First-principles data

Cd2HgZnS4 [P-4m2], point defect N_{S} (next to 2 Cd and 2 Hg), 1/16 substitution by HSE -> computed maximum bandgap in the neighbourhood of the Fermi energy 1.493 eV, computed electronic gap between occupied and empty levels 0.000 eV
AlB2 [P6/mmm], (10-11) slab, 18.3 Å thick by r²SCAN -> avg. NN distance rNN 1.912 Å, slab thickness d between the centres of the outermost atoms 16.60 Å, shortest interatomic distance 1.704 Å
MnHg3Se4 [P-43m], point defect Au_{Mn}, 1/4 substitution by GGA-PBEsol -> near-Fermi-level density of states (DOS, window half-width ≈ 0.4 eV) 0.198 states/eV per atom, degree of spin polarisation around EF 64.25 %, total spin moment ms of the cell 13.97 Bohr magnetons, maximum atom-resolved spin moment 4.032 Bohr magnetons
Nb4N5 [I4/m], (110) slab, 4.8 Å thick by r²SCAN -> computed bandgap 0.0 eV
NbCo3 [R-3m] by SevenNet-l3i5 (machine-learned potential) (remark: without LO-TO splitting) -> highest optical phonon frequency at Γ 277 1/cm
BaSe3 [P2_12_12], point defect Br_{Se} (site 2 of 3), 1/24 substitution by HSE (remark: doubtful: it includes the strain energy of another functional's geometry) -> ΔE_sub -0.2 eV
CdGa2HfO6 [P-3m1], (11-20) slab, 5.1 Å thick by r²SCAN -> E_vac − E_CBM 3.5 eV
WPd3, (100) film, about 9 Å thick ({0001} on the underlying hexagonal axes), with Au for the outermost Pd by LDA -> near-Fermi-level density of states (DOS, window half-width ≈ 0.2 eV) 0.783 states/eV per atom
In3Se4 [C2/m], (110) surface, 11.4 Å film by GGA-PBEsol -> near-Fermi-level density of states (DOS, window half-width ≈ 0.2 eV) 0.238 states/eV per atom
Pb3Sn2S3Se2 [I4mm], (110) slab, 11.8 Å thick by r²SCAN -> E_vac − E_CBM 3.1 eV
TaW2S4Se2 [Cm], sheet, 1 layer by rVV10 (remark: doubtful) -> E_vac − EF 5.4 eV
Ba2AgZn4Ge3 [P-4m2], point defect Va_{Ag}[0], relative to the pure elements, supercell of 40 atoms by HSE (remark: doubtful: it includes the strain energy of another functional's geometry) -> energy of formation -0.1 eV
K2Cu3Ge5O14 [P-1], point defect Va_{O}[0] (site 1 of 7), relative to the pure elements, supercell of 48 atoms by TM (remark: doubtful: it includes the strain energy of another functional's geometry) -> energy of formation 2.8 eV
4Hb-TaS2, point defect Sb_{S} (site 1 of 2), 1/24 substitution by optB88-vdW -> near-Fermi-level density of states (DOS, window half-width ≈ 0.4 eV) 0.534 states/eV per atom
Ga7P6As [R3m], point defect Zn_{Ga} (site 6 of 7), 1/21 substitution by GGA-PBEsol (remark: doubtful: it relaxed to a cell whose proportions differ from the given one's by over 8%) -> ΔE_sub 0.8 eV
ScZrCoSi2 [C2/m], (001) slab, 8.2 Å thick by r²SCAN -> E_vac − EF 3.4 eV
SrFeN2 [P2_1/c] by LDA -> near-Fermi-level density of states (DOS, window half-width ≈ 0.4 eV) 0.587 states/eV per atom
WFeIr2 [I4/mmm] by LDA+SOC -> net magnetic moment μ 0.4 Bohr magnetons per atom
InGaSb2 [Pmn21] by HSE -> computed maximum bandgap in the neighbourhood of the Fermi energy 0.403 eV, computed electronic gap between occupied and empty levels 0.403 eV; vs measured: Ga0.5In0.5Sb (alloy, F-43m): band gap = 0.34 eV
CaRuO4 [I4_1/amd], point defect Os_{Ru}, 1/8 substitution by HSE -> a 7.393 Å, length of lattice vector c 6.540 Å, average of the 4 shortest interatomic distances from the doping site 1.776 Å, ΔV/V (per-atom volumes) 0.228 %
Pd3Se2 [Cmcm], (100) slab, 5.4 Å thick by HSE (remark: doubtful) -> near-Fermi-level density of states (DOS, window half-width ≈ 0.2 eV) 0.284 states/eV per atom
Ti5Al2N3 [R-3m], neutral Ti interstitial, 40-atom cell, from the pure elements by GGA-PBEsol -> energy of formation 4.5 eV
Ti2Pt2GaSb [I-42d] by LAK (remark: doubtful: it includes the strain energy of another functional's geometry) -> heat of formation -0.9 eV atom⁻¹
GeSb4Se7 [P-3m1], point defect Br_{Se} (site 3 of 4), 1/28 substitution by HSE -> computed maximum bandgap in the neighbourhood of the Fermi energy 0.255 eV, computed electronic gap between occupied and empty levels 0.000 eV